At the HSE06+rVV10 on r2SCAN+rVV10 geometries level, one indium atom on an unsupported hexagonal BN monolayer with a 21.8° tilt boundary of five- and seven-membered rings, with N-N bonds (adsorbed state reached from the upper face, periodic substrate layer of 96 atoms) (remark: the cell has a second, opposite boundary) shows a HOMO energy relative to the vacuum level on the atom's side of -5.80 eV and an energy of the lowest unoccupied state referenced to the atom-side vacuum level of -2.97 eV.

At the HSE level, lithium- and silicon-codoped wurtzite AlN, with 2.08% and 4.17% of cation sites occupied, respectively (zero external stress, random alloy modelled by one Al₄₅Si₂LiN₄₈ SQS) shows a static dielectric constant in the c-plane, strain-clamped of 7.82 and an ε33^S (static) of 9.30.

According to PBE0-D3(BJ)//ωB97X-D3(BJ), the gas-phase dissociative electron attachment e⁻ + TiCpCl2 → TiCpCl⁻ + Cl (remark: not checked against measurements; a ground state's spin is unsure) has a reaction threshold energy from thermochemistry at 0 K of 3.78 eV.

At the DD-PBE0 level, the F-for-O substitution in amorphous In-Zn oxide with 1 In to every 1 Zn (at an O site originally bonded to Zn at 1.96 Å, In at 2.09 Å, In at 2.14 Å, Zn at 2.22 Å, Fermi level at the conduction band minimum, against ½F2 and ½O2) (remark: a learned potential made the glass; not checked against measurements; one site in one model; includes a lasting rearrangement of the glass) shows an energy required to form the defect in charge state -1 of 0.68 eV.

At the RPBE ΔSCF on r2SCAN+rVV10 geometries level, an Al atom (bonded to C and 2 Cl, and to 2 Ru and Al of the surface) of intact adsorbed AlMeCl2 on clean (110)-oriented RuAl surface (at a coverage of 1.00/nm²) (remark: its lab check passed, but had no case like this; its calibration, in a metal, may not carry over; at best metastable, as a reacted form is lower) shows an Al 2p3/2 BE (vs. EF, one-point calibration to experiment) of 73.21 eV.

According to LAK on r2SCAN geometries, a Zn atom (bonded to 4 O at 1.89 to 2.03 Å) in amorphous InGaZnO4 (cooled at 270 K/ps) (defect-free, quenched sample 8) (remark: such values missed their lab check; a learned potential made the glass) has a ⁶⁷Zn quadrupole coupling constant (C_Q) of 19.5 MHz.

According to rev-vdW-DF2, Si₂H₆ adsorbate on the clean (111) surface of copper (coverage 1.14 per nm², reacted: split into 2 × SiH3 (on Cu), 1 Si-Si bond opened) (remark: the same calculation in r2SCAN+rVV10 missed its lab check; other products may be lower) has an energy change on reactive adsorption of the gas-phase molecule (negative if exothermic) of -1.22 eV.

At the r2SCAN on HSE06 geometries level, a boron-on-silicon substitution paired with a carbon-on-oxygen substitution in α-quartz silicon(IV) oxide (P3₂21, trigonal) (charge -1, spin 1, about C1 symmetry, nucleus: O with 1 B at 1.47 Å and 1 Si at 1.58 Å, 2.48 Å from the atom with the most spin) (remark: in a test radical the isotropic part was over 25% off the all-electron value) shows an isotropic ¹⁷O hyperfine constant A_iso of -15.3 MHz and an A_dip(¹⁷O) (A∥ = A_iso + 2A_dip) of -4.01 MHz.

At the one-shot HSE06 on r2SCAN+rVV10 orbitals and geometries level, a free-standing (111) slab of polar orthorhombic (Pca21) ZrO₂ with 5 cation layers (polarized along c, with NH₂⁻ and H⁺ bound to the positive and negative surfaces respectively, each at a coverage of 1 per 46 Å²) (remark: not checked against measurements; sensitive to the arrangement of H; the k-mesh can miss a band edge) shows an EA (bulk band edge, positive polar face) of 1.67 eV and an electron affinity from the bulk CBM at the negative polar surface of 1.61 eV.

According to LAK ΔSCF on r2SCAN geometries, a Ti atom (bonded to 5 N at 1.93 to 2.15 Å; 2.2 Å from the defect's centre; 0.3 Å into the electrode from the electrode's outer plane) at an O vacancy (1.9 Å into the amorphous Al2O3 from the electrode's outer plane) in a stack of TiN(001)/a-Al₂O₃/TiN(001) stack with 5.2 extra O atoms per nm² (remark: atoms' shifts narrowly missed their lab check; one small model of the interface; the stack has a lower, rebuilt form) has a Ti 2p3/2 BE (vs. EF, calibrated to one measured line) of 455.25 eV and a shift in the titanium 2p binding energy from its average in the interior of the electrode in the structure without the defect of 0.34 eV.

At the r²SCAN level, carbon-doped SiGe (F-43m) with a dopant concentration of 2.2×10²⁰ atoms/cm³ (0.926% of the silicon replaced) (chemically ordered alloy, periodic neutral impurities, r2SCAN lattice of the undoped host, spin-orbit coupling neglected) (remark: not checked against measurements) shows a computed undoped host band gap of 0.774 eV and a computed E_LUMO − E_HOMO of the doped cell over the sampled k-points of 0.777 eV.

At the PBEsol + defect scattering theory level, Mn on Mo's site in MoSi2 (I4/mmm) (remark: not checked against measurements; only the initial slope, as a whole at.% may add far less; it's magnetic in only some functionals) shows a direction-averaged residual resistivity per atomic percent in the dilute limit of 35.0 μΩ cm per at.%.

According to RPBE//rev-vdW-DF2, the surface reaction Al(CH₃)₂Cl₂(ads) + NiCl(ads) → Al(CH₃)Cl₂(ads) + Ni(CH₃)Cl(ads) on Al/Ni-terminated NiAl(110) (remark: only an estimate, as no saddle converged) has a barrier height from the separately adsorbed reactants of 0.82 eV.

According to ωB97X-D3(BJ), gaseous SnCl2I⁺ (singlet, cation of: dichloroiodotin) has an E_ZPE of 0.089 eV.

At the r2SCAN on r2SCAN+rVV10 geometries level, In in place of Ti at the head-to-tail 90° domain wall on (101) in tetragonal PbTiO3 (charge -1, defect at (0.5, 0.5, 0.5) of the non-polar parent's cell, one defect per 89 Å² of wall) (remark: not checked against measurements; the periodic cell distorts the wall's potential step; uncorrected for its images' field, which can attract the wall) shows a binding energy of the defect to the domain wall, positive for attraction of 0.131 eV and an absolute difference in defect energy between the two domains of 0.000 eV.

According to HSE, w-ZnO with 8.33% Se on the anion sublattice (Zn₄₈O₄₄Se₄ supercell, cell shape and volume relaxed to zero stress) (remark: not checked against measurements) has a static dielectric constant in the c-plane, strain-clamped of 8.78 and an ε33^S (static) of 10.04.

At the r2SCAN+rVV10 level, TiO₂ (anatase, 8 f.u.) with B on 1 of the Ti sites and F on 1 of the O sites (most stable of the configurations tested, unstressed) (remark: this method missed its lab check; these methods wrongly put other TiO2 phases below rutile) shows a relative energy (rutile = 0) of 44.7 meV per formula unit.

According to r2SCAN+rVV10, single Au adatom on a freestanding 1T-HfSe₂ monolayer (remark: such values missed their lab check) has an ε(1+/0) − Ev of 0.75 eV, an Ec − ε(1+/0) of 0.20 eV, a vacuum-aligned ε(+1/0) of -5.14 eV, an ε(0/1-) − Ev of 0.94 eV, an Ec − ε(0/1-) of 0.01 eV and a vacuum-aligned ε(0/-1) of -4.96 eV.

According to harmonic transition-state theory on optB88-vdW//rev-vdW-DF2, the decomposition of MoNF* to MoF* + N* on the Mo/N-terminated (001) surface of β-Mo₂N (remark: the same calculation in rev-vdW-DF2 missed its lab check on barriers; the surface itself rearranges) has a log10 of the forward rate constant in s⁻¹ at 200 °C of 3.3, a log10 of the forward rate constant in s⁻¹ at 300 °C of 5.0, a log10 of the forward rate constant in s⁻¹ at 400 °C of 6.2 and a lg(k_rev/s⁻¹) at 300 °C, site-normalised, unit coverages of 6.5.

At the HSE level, free-standing monolayer SnO (remark: such values missed their lab check) shows a valence band maximum vs. vacuum of -6.10 eV.

According to RPBE-D3//r2SCAN+rVV10, AlHMe2 adsorbed on Si0.5Ge0.5(100)-(2×1), with one H on each dimer atom (associative (non-dissociative) adsorption at 0.82 nm⁻²) (remark: not checked against measurements; one random arrangement of the alloy; counts from the monomer, though the vapour can be largely dimers) has an E_ads (negative for stable adsorption) of -0.58 eV.

According to PBEsol ΔSCF on r2SCAN+rVV10 geometries, a C atom (in CH3; bonded to 3 H, and to Si of the surface) of reacted AlHMe2 (split into CH4Al (on Ni and Si) and CH3 (on Si)) on bare Pnma-NiSi(010) (shortest cell edge along b) (at a coverage of 0.89/nm²) (remark: its lab check passed, but had no case like this; the thin slab distorts; the surface is metastable, as it has a lower form; other products may be lower) has a C 1s BE (vs. EF, one-point calibration to experiment) of 283.57 eV.

According to ωB97X-D3(BJ), gaseous ReF4⁺ (triplet, cation of: rhenium tetrafluoride) has a charge on the Re atom from Hirshfeld population analysis (HPA) of 1.22 e, a q_Hirshfeld per F atom of -0.06 e, a spin population (Hirshfeld) of the rhenium atom of 1.45 and a Hirshfeld atomic spin population of each F of 0.14.

According to r²SCAN, an interstitial hydrogen atom paired with an interstitial hydrogen atom in sinoite (disilicon dinitride oxide) (charge state 0, Cs symmetry) has a H–H bond length at the defect of 0.735 Å and a total spin moment m_spin of 0 μB.

According to rev-vdW-DF2, the ClF₃/cubic TaN(100) adsorption system (bare surface, distorted) (coverage 0.65 per nm², reacted: split into Cl (on Ta) and 3 × F (on Ta), 3 Cl-F bonds opened) (remark: the same calculation in r2SCAN+rVV10 missed its lab check; the thin slab distorts; the surface is metastable, as it has a lower form) has an energy change on reactive adsorption of the gas-phase molecule (negative if exothermic) of -14.55 eV.

According to r²SCAN, a boron-on-aluminum substitution in CuAu-I AlGaAs₂ (chemically ordered alloy) has a QTAIM charge of the B atom with the defect in the 0 charge state of 0.26 e.

According to r2SCAN with HSE06 band edges, Sb on Al's site in GaAl7N8 (Cm) (an ordered alloy, on the 4b site with 4 N neighbours at a mean 1.89 Å, in the growth that favours it most, with chemical potentials relative to the elements of -0.2 eV for Sb and -2.23 eV for Al) (remark: not checked against measurements) has a ΔEf(q = +1) with the Fermi energy at the VBM of 2.05 eV, a ΔEf(q = 0) with the Fermi energy at the VBM of 5.36 eV, a ΔEf(q = -1) with the Fermi energy at the VBM of 10.13 eV, a ΔEf(q = -2) with the Fermi energy at the VBM of 15.03 eV and a ΔEf(q = -3) with the Fermi energy at the VBM of 20.61 eV.

At the LAK + Boltzmann transport with a constant relaxation time level, LiCa₂Si₃ (lithium calcium silicide) (Pnnm, orthorhombic) (r2SCAN-relaxed structure, c < a < b) (remark: the same calculation in r2SCAN missed its lab check on Hall coefficients for a constant mean free path; so anisotropic that a polycrystal's value can lie far from the mean; numerically unsure, as it hardly conducts in one direction) shows an ordinary Hall coefficient R0 at 295 K in a weak field parallel to a (negative for electron-like carriers) of 5.88 ×10⁻¹⁰ m³/C, a low-field Hall coefficient R0 for H ∥ b at T = 295 K of 11.2 ×10⁻¹⁰ m³/C, a normal Hall coefficient at 295 K in a weak magnetic field parallel to c (negative for n-type conduction) of 18.2 ×10⁻¹⁰ m³/C and an orientationally averaged weak-field ordinary Hall coefficient at 295 K of 11.8 ×10⁻¹⁰ m³/C.

According to r2SCAN+rVV10, the reaction Mo(PhEt)2 → C16H19Mo* + H* (by C-H scission, on the surface's metal atoms; Mo(PhEt)2 = bis(ethylbenzene)molybdenum) at a full inhibitor layer of pyridine (bound by pyridine → C5H4N* + ½ H2; 4.5 per nm²), less one molecule per cell, on clean TiN (100) facet (surface cell area 1.78 nm²) (remark: an unconfirmed saddle) has a r‡(C–H) for the reacting atoms of 1.60 Å, a r‡(H–Ti) for the reacting atoms of 2.38 Å and a r‡(C–Ti) for the reacting atoms of 2.41 Å.

At the r²SCAN level, interstitial-type H defect near the boundary of non-crystalline Al₂O₃ on non-crystalline SiO₂ (depth of 1.5 Å in amorphous SiO₂ from interface 2, 1 O neighbor(s) in charge state +1, 1 Al neighbor(s) in charge state -1) (remark: one site in one model; the H stays a proton, with its electrons on the stack's own atoms; the same calculation in HSE06 missed its lab check) shows a disproportionation energy U_eff for 2 D^q → D^(q+1) + D^(q−1), q = 0 of -2.68 eV.

According to r2SCAN+rVV10, Mo(110), with half a layer of O in threefold hollows (2×1), after adsorbing 3.6 Cl per nm² (1.12 nm² cell) (remark: a rebuilt layer, which a real surface needn't reach) has a mean QTAIM (Bader) atomic charge in the starting surface, surface Mo subsequently bonded to 1 added Cl of 0.49 e, a mean Bader charge of surface Mo bonded to 1 added Cl, after modification of 0.58 e, a mean length of the intact back bonds to Mo, O before the modification (surface Mo bonded to 1 Cl of the added atoms) of 2.609 Å and a mean length of the intact back bonds to Mo, O after the modification (surface Mo bonded to 1 Cl of the added atoms) of 2.610 Å.

At the GGA-PBEsol level, the band of the Ge-S stretch of SH bonded to Ge (mixed with the motion of the slab's own bonds; 4 modes per cell) on dimerized Ge(100)-(2×1) slab with one Ge–SH and one Ge–H bond per dimer (all Ge–SH on the same side of the row) (1.3 nm² surface cell) (remark: not checked against measurements; rough, from few k-points) shows a per-cell infrared absorption intensity summed over x and y in the surface plane of 83 km/mol.